Simulation summary

When the reaction Si-N + HCl → Si-Cl + H-N of one molecule with one Si-N bond in amorphous SiCN:H with a hydrogen content of 21 at.% (simulation cell Si46N32C26H28) (at one 1.79 Å bond picked for a low product, with the attacked Si bonded to 1 H and 3 N, and the leaving N to 3 Si at angles of 89° and 120° to the bond) is calculated with r2SCAN+rVV10 (remark: the glass is a bond-switching model; this glass's gap and easiest reactions may be those of defects; the highest of 2 saddles), the ZPE of the transition state minus that of the free gas and the empty glass is -0.01 eV.